Ru (0001), bare, reaction Ru(EtCp)(NC4H4) → C11H12NRu* + H* (by C-H scission; Ru(EtCp)(NC4H4) = (ethylcyclopentadienyl)(pyrrolyl)ruthenium) at a full inhibitor layer of bis(dimethylamino)dimethylsilane (bound by SiMe2(NMe2)2 → SiC6H17N2* + ½ H2; 1.9 per nm²), surface cell area 1.57 nm² by r2SCAN+rVV10 (remark: an unconfirmed saddle) -> Bader partial charge on the reacting Ru atom in the transition-state structure 0.09 e, Bader partial charge on the reacting C atom in the transition-state structure 0.17 e, Bader partial charge on the reacting H atom in the transition-state structure -0.05 e